DFT results

Crystal, Case, Theory, Remark, Mean Sm ECoN, Mean distance from Sm to its bonded neighbours [Å], Average net Bader charge per Sm atom [e], Closest Sm···Sm contact distance [Å], Shortest Sm–V_O distance [Å], Mean change of the bond vectors well away from the dopants [Å]
unsupported (100) nanosheet comprising 6 cationic layers of orthorhombic Pca21-Hf0.5Zr0.5O2, "P ∥ c, alternating Hf/Zr planes, 1×2 supercell, unpassivated, 2 Sm_Hf + 1 V_O per 51 Å² cell, dopants in the topmost cation layer of the face with the lower pre-doping vacuum level", r²SCAN+rVV10, not checked against measurements; the doped film is only metastable, 4.9, 2.298, 2.13, 4.45, 2.45, 0.02